Simulation summary

Task: estimate the r2SCAN+rVV10 result for the etch step *MoO2 + *Cl → MoO2Cl(g) (the Mo is an adatom, and takes Cl from the terrace) on Mo(110) with 3.6 Cl per nm² on its terrace (1.12 nm² cell) (remark: not checked against measurements; a higher saddle may lie on the way; the open-shell product is less sure).
Answer: overall barrier (largest rise from any state to a later one, desorption included) 6.22 eV

Task: estimate the DFT-PBEsol result for B-doped wurtzite Al₀.₇₅Sc₀.₂₅N with B on 2.08% of cation sites (no applied stress, one quasirandom Al₃₅Sc₁₂BN₄₈ supercell, single-domain homogeneous reversal by way of the h-BN-type structure) (remark: the same calculation in r2SCAN+rVV10 missed its lab check; real films switch at far lower fields).
Answer: intrinsic coercive field from the path's steepest slope (forward) 13.8 MV/cm and intrinsic coercive field from the path's steepest slope (backward) 13.6 MV/cm

Q: What does r2SCAN+rVV10 give for the band of the antisymmetric deformation of CH3 bonded to C (2 modes per cell) at the reacting site after the step O-H* + Ru(EtCp)(dmpd) → O-Ru(EtCp)* + Hdmpd (dmpd = 2,4-dimethylpentadienyl) on α-cristobalite SiO₂(101) surface with 4.9 single silanol groups per nm² (1.6 nm² surface cell) (remark: such values missed their lab check in r2SCAN+rVV10; the product may have lower forms)?
A: The harmonic wavenumber (intensity-weighted mean) is 1494 cm-1 and the harmonic wavenumber with D in place of H is 1074 cm-1.

Q: What does HSE06 (relaxed in HSE06) give for the F_O defect in a-In-Ga-Zn-O with a cation ratio of In:Ga:Zn = 1:1:2 (E_F = E_CBM, chemical potentials from ½F₂ and ½O₂, O site with Zn–O bonds of 1.98 and 2.13 Å and In–O bonds of 2.11 and 2.21 Å before substitution) (remark: a learned potential made the glass; not checked against measurements; one site in one model)?
A: The formation energy (charge +1) is -0.62 eV and the formation energy (charge -1) is 1.40 eV.

Q: What does ωB97M-V//ωB97X-D3(BJ) give for the gas-phase dissociation i-C3F7OCH3⁻ (in loosely held pieces) → (CF3)2CFOCH2 + H⁻ (parent molecule: heptafluoroisopropyl methyl ether) (remark: not checked against measurements)?
A: The dissociation energy at 0 K is 4.14 eV.

Task: estimate the DFT-r2SCAN result for wurtzite GaN co-doped with Ca (8.33% of cation sites) and Zr (8.33% of cation sites) ((0001) film, biaxial strain ε = -2%, one quasi-random cation arrangement in a Ga₄₀Ca₄Zr₄N₄₈ cell) (remark: the same calculation in HSE06 missed its lab check).
Answer: calculated band gap (counting any defect levels) 2.2 eV

Task: estimate the DFT-PBEsol result for the band of the antisymmetric deformation of CH3 bonded to C (mixed with the antisymmetric deformation of CH3 bonded to N; scissor of CH2 bonded to C and N; 7 modes per cell) at the reacting site after the step N-H* + Hf(NEtMe)4 → N-Hf(NEtMe)3* + HNEtMe on (0001) surface of β-Si₃N₄ bearing 6.0 NH₂ and 6.0 NH per square nanometer (1.5 nm² surface cell) (remark: such values missed their lab check in r2SCAN+rVV10; the product may have lower forms).
Answer: harmonic wavenumber (intensity-weighted mean) 1412 cm-1

Task: estimate the DFT-r2SCAN result for an In atom (with a share of the trapped electrons; neighbours O at 2.06, 2.20 and 2.25 Å; nearest metal Zn at 2.48 Å; 4.01 Å from the defect) at interstitial H (charge -1; as a hydroxyl; nearest metals Zn at 2.2 Å, Zn at 2.4 Å, In at 2.8 Å, Ga at 2.9 Å and Zn at 3.1 Å) in InGaZnO₄ in the amorphous state (remark: such values missed their lab check, which had only other elements; a learned potential made the glass; metals trap two of the electrons, and in HSE06 such forms are almost never as stable as charge +1; includes a lasting rearrangement of the glass).
Answer: quadrupole coupling C_Q of ¹¹⁵In -420 MHz and field-gradient asymmetry η 0.35

Task: estimate the r2SCAN+rVV10 result for W5 adsorbed on single-layer 1T-PtSe₂ (lowest-energy geometry found, no chemical reaction with the support) (remark: this method missed its lab check; rests on an intact structure that is metastable against reacting with the surface).
Answer: energy per atom relative to the bulk metal 3.41 eV, binding energy per atom against free atoms (positive if bound) 4.95 eV and energy to split into adsorbed clusters of 3 and 2 atoms 5.10 eV

Task: estimate the optB88-vdW//rev-vdW-DF2 result for SiC(CH₃)(NCH₃)₂* → Me-amd* + Si* on the Ru(101̄1) surface (Me-amd: N,N'-dimethylacetamidinate) (remark: the same calculation in rev-vdW-DF2 missed its lab check).
Answer: activation barrier from the adsorbed reactant 0.08 eV

Q: What does transition-state theory with Eckart tunneling on ωB97M-V//ωB97X-D3(BJ) give for the gas-phase abstraction pathway from BBr₃ + H to BBr₂ + HBr?
A: The log10 of the rate constant in cm³ molecule⁻¹ s⁻¹ (100 °C, high-pressure limit) is -21.2, the log10 of the rate constant in cm³ molecule⁻¹ s⁻¹ (200 °C, high-pressure limit) is -18.8, the log10 of the rate constant in cm³ molecule⁻¹ s⁻¹ (300 °C, high-pressure limit) is -17.3 and the log10 of the rate constant in cm³ molecule⁻¹ s⁻¹ (400 °C, high-pressure limit) is -16.2.

Q: What does DFT-PBEsol give for layered hexagonal (held flat) Al0.67Sc0.33N with Ca on 8.33% of the cation sites and O on 8.33% of the anion sites (stress-free, one quasi-random Al28Sc16Ca4N44O4 cell) (remark: not checked against measurements)?
A: The lattice constant a is 3.477 Å and the lattice constant c is 4.354 Å.

Q: What does scalar-relativistic Hartree-Fock give for an isolated neutral Sr–Cs atom pair (most stable electronic state found, E = 0 for the dissociated atoms) (remark: not checked against measurements)?
A: The interaction energy (3.75 Å apart) is 0.643 eV, the interaction energy (4 Å apart) is 0.394 eV and the interaction energy (4.4 Å apart) is 0.151 eV.

Q: What does LAK on r2SCAN geometries give for an O atom (bonded to 4 In; 3.08 Å from the defect) at an O vacancy (charge +2; the missing O was bonded to 3 In; nearest metals In at 2.2 Å, In at 2.4 Å, In at 2.6 Å, In at 3.2 Å and Zn at 3.3 Å) in amorphous In-Zn oxide (In:Zn = 2:1) (remark: such values missed their lab check; a learned potential made the glass)?
A: The quadrupole coupling C_Q of ¹⁷O is -2.46 MHz.

Q: What does ωB97M-V/C-PCM//B3LYP-D4 give for the aqueous reaction HCl + Ge(OH)3(OGeF3) → GeF3Cl + Ge(OH)4 (undissociated molecules at 1 mol/L in pure water, no explicit solvent) (remark: checked against only a few measurements)?
A: The Gibbs energy of reaction at 25 °C is -17.4 kJ/mol.

Q: What does optB88-vdW//r2SCAN+rVV10 give for MoOCl4 adsorbed on a full inhibitor layer of acetic acid (bound by AcOH + OH* → C2H3O2* + H2O; 5.4 per nm²) on amorphous Al2O3 with 7.2 OH per nm² (1.11 nm² cell) (remark: not checked against measurements; one patch of a glass that a learned potential made; the reference layer relaxed to a lower form; the slab has a lower form)?
A: The molecular adsorption energy (negative if bound) is -0.99 eV.

Task: estimate the RPBE on rescaled r2SCAN geometries result for brittle cleavage parallel to the (100) crystallographic plane of cubic Au [Fm3̄m, no. 225] (cleaved between atomic layers spaced 2.06 Å apart) (remark: not checked against measurements).
Answer: relaxed work of separation (both faces together, in the 1×1 cell) 1.327 J/m², rigid work of separation (both faces together, unrelaxed) 1.332 J/m² and peak traction (in rigid separation, estimated at r2SCAN's peak opening) 11.2 GPa

Q: What does PBEsol (partly with r2SCAN force constants) + T-matrix and Boltzmann transport give for Na on Ga's site in wurtzite GaN [P63mc] (charge -2, no free-carrier scattering, 1e20 defects/cm³) (remark: the same calculation in r2SCAN missed its lab check on dopants that give free carriers; the defect's scattering is probably a little low)?
A: The lattice thermal conductivity at 300 K (perpendicular to c) is 130 W/(m K) and the lattice thermal conductivity at 300 K (along c) is 123 W/(m K).

Task: estimate the DFT (LDA) result for perovskite-phase SrTiO₃ with Ca occupying 2 of the Sr sites in 8 formula units (one SQS realization, cell and positions fully optimized at 0 GPa, Pmm2, axes a_pc ≤ b_pc ≤ c_pc) (remark: not checked against measurements; the perovskite cell's tilts and polarity may come from its cation order; omits the quantum motion that keeps real SrTiO3 non-polar; includes local shifts around the defects).
Answer: mean polar displacement of Ti along a 0.000 Å, mean polar displacement of Ti along b 0.000 Å and mean polar displacement of Ti along c 0.076 Å

Task: estimate the DFT-r2SCAN result for W_Hf in monoclinic ZrHfO₄ [Pc, no. 7] (spin magnetic moments of 1 and 0 μB in charge states -5 and -6, respectively) (remark: one charge is never the lowest (negative U); the same atoms are lower as another defect; an unsure charge correction; one charge would lose its carrier to a band; the host also self-traps holes; such values missed their lab check).
Answer: emission width at 0 K (hole capture at charge -6) 0.42 eV

Q: What does harmonic transition-state theory on RPBE//rev-vdW-DF2 give for the splitting of CHCC* into CH* and C2* on the CoSi₂(111) surface with silicon as the outermost layer?
A: The log10 of the forward rate constant in s⁻¹ (200 °C) is 0.3, the log10 of the forward rate constant in s⁻¹ (300 °C) is 2.6, the log10 of the forward rate constant in s⁻¹ (400 °C) is 4.3 and the log10 of the backward rate constant in s⁻¹ (300 °C, per site at unit coverages) is 10.1.

Task: estimate the transition-state theory on ωB97M-V//r2SCAN+rVV10 result for the reaction WF6 → WF5* + F* on a-HfO₂ (6.7 OH/nm²) (at a gas pressure of 10 Pa, in a 1.19 nm² simulation cell) (remark: r2SCAN+rVV10 missed its lab check on sticking probabilities; a higher saddle may lie on the way; includes a rearrangement of the surface; one patch of a glass that a learned potential made; other bonds change too; the product can fall back, so it assumes a further step that takes 1 s).
Answer: log10 of the net rate per site in s⁻¹, ignoring competing reactions (150 °C) -5.1, log10 of the net rate per site in s⁻¹, ignoring competing reactions (250 °C) -4.0, log10 of the net rate per site in s⁻¹, ignoring competing reactions (350 °C) -3.2 and log10 of the net rate per site in s⁻¹, ignoring competing reactions (450 °C) -2.7

Q: What does PBEsol on rescaled r2SCAN geometries give for Fᵢ in tetragonal Al₂Cu [I4/mcm, no. 140] (lowest-energy site, F coordinated by 2 Al, F from HF with H₂ released) (remark: not checked against measurements)?
A: The solution energy (without zero-point energy) is -0.08 eV and the solution energy (with zero-point energy from r2SCAN) is -0.13 eV.

Q: What does DFT (LDA) give for rutile TiO2 with 4 interstitial H and 1 Ti vacancy in 8 formula units (lowest arrangement found, stress-free, space group P1, the ideal rutile cell's axes a ≤ b, single domain at 0 K and fixed strain) (remark: the same calculation in r2SCAN+rVV10 missed its lab check; undoped rutile TiO2 comes out much too soft)?
A: The lowest principal static permittivity is 58.3, the middle principal static permittivity is 66.4 and the highest principal static permittivity is 99.7.